Calculated properties

1. Lu2Ga (I4/mmm, No. 139): r2SCAN meta-GGA volume 24 Å³ per atom